Calculated properties

| Compound | Symmetry | Case | Theory | Remark | Result |
|---|---|---|---|---|---|
| BaCoO2 | P3121, no. 152 | (10-10) face, CoO-terminated, with Ba beneath | r2SCAN+U | - | outward displacement of the outermost Co atoms relative to the slab centre -0.44 Å; outward displacement of the outermost O atoms relative to the slab centre -0.01 Å |
| MgO4Te | P2/c, no. 13 | small hole polaron | DFT-r2SCAN | - | self-trapping energy 0.70 eV; level energy relative to the VBM (E − E_VBM) 1.85 eV; lattice deformation energy 1.15 eV; barrier height for site-to-site hopping 0.11 eV |
| HoRbSe2 | R-3m, no. 166 | (10-11) face, terminated by a half-occupied layer of Rb, with Se beneath, from the bulk band edges | DFT-HSE06 | 4f levels left out | electron affinity χ 1.92 eV |
| L10 NiPt | - | (101) face, NiPt-terminated, with NiPt beneath | DFT-r2SCAN | - | isotropic part of the surface stress tensor (positive for tension) 2.3 N/m |